First-principles data

Formula; Symmetry; System; Theory; Remark; Maximum zone-center phonon frequency (no LO-TO splitting) [cm⁻¹]
Sr2ScPO6; Fm-3m; -; MACE-MPA-0 (machine-learned potential); without LO-TO splitting; 725
AuInTe4; C2/m; -1.5% biaxial strain in the (001) plane; PET-OMat-S (machine-learned potential); without LO-TO splitting; 167
Rh2PdAuNi4Ge4; I4mm; +0.8% biaxial strain in the (001) plane; PET-OMAD-S (machine-learned potential); without LO-TO splitting; 311
ScNbO4; I41/amd; -; PET-OMAD-S (machine-learned potential); without LO-TO splitting; 909
CuIn2SnBi; P3m1; on the lattice of AuIn2SnBi; MACE-MPA-0 (machine-learned potential); without LO-TO splitting; 112
fluorite-type CoSi2; Fm-3m; -; PET-OMat-S (machine-learned potential); without LO-TO splitting; 342
ZnAlAsS; R3m; -; WC; without LO-TO splitting; 408
Cd3Zn2Se2Te3; Imm2; +1% biaxial strain in the (010) plane; DFT-PBEsol; without LO-TO splitting; 194
TaMo3; Immm; +3% shear strain between [010] and [001]; MACE-MPA-0 (machine-learned potential); without LO-TO splitting; 242
Cd2Zn2SSe3; P3m1; -; r²SCAN+D3(BJ); without LO-TO splitting; 318
double perovskite Ba2ScTaO6; -; -; PET-OMAD-S (machine-learned potential); without LO-TO splitting; 794
BaAg2SnO4; I222; -; DFT-PBEsol; without LO-TO splitting; 567
Ti3MoSi2Ge2; Pmm2; -; PET-OMAD-S (machine-learned potential); without LO-TO splitting; 419
CdMg3O4; R-3m; -; DFT (r2SCAN); without LO-TO splitting; 640
Ba10CaLa; I4/mmm; -2% biaxial strain in the (100) plane; MACE-MPA-0 (machine-learned potential); without LO-TO splitting; 114
gamma-CsPbI3; Pnma; +1% biaxial strain in the (001) plane; MACE-MPA-0 (machine-learned potential); without LO-TO splitting; 123